DFT results

formula	method	remark	result
Pt2Ge on BP(001)	r²SCAN with HSE06 band edges	this method failed a lab check: a barrier's change between two contacts on one III–V crystal; this method failed a lab check: a barrier's change between two nitrides or other such compounds on Si or Ge	electron barrier 1.32 eV; hole barrier 0.630 eV
I41/amd Mg2NF(001) on I-42d MgGeAs2(001)	r²SCAN+rVV10	-	shortest distance across 2.09 Å